First-principles data

formula & case & theory & remark & stable charge with the Fermi level at the VBM of Si [e] & stable charge with the Fermi level at the CBM of Si [e] \\
\hline
interstitial H near the interfaces of HfO₂ on an interfacial SiO₂ layer on Si(001) & depth 0.7 Å in Si at interface 1 (top (001) Si face against SiO₂), bonded to 2 Si in charge state +1 and to 1 Si in charge state -1 & r2SCAN meta-GGA & one site in one model; shallow levels aren't counted & 1 & -1 \\
interstitial H near the SiO₂/Si(110) interface & depth 7.5 Å in Si (interface 2), bonded to 2 Si in charge state +1 and to 1 Si in charge state -1 & HISS & one site in one model; shallow levels aren't counted & 1 & -1 \\